Task: estimate the r2SCAN+rVV10 result for hexagonal Mg3BN3.
Answer: computed E_gap 1.81 eV

Task: estimate the HISS result for IrAuCu2 (space group #160) (same cell size and shape as NiAuCu2).
Answer: computed E_gap 0.00 eV